First-principles data

W2SnTe4Se2 (P3m1)
functional: rVV10
average volume per atom: 27 Å3/atom

VNb (Pmm2)
functional: r²SCAN
average volume per atom: 16 Å3/atom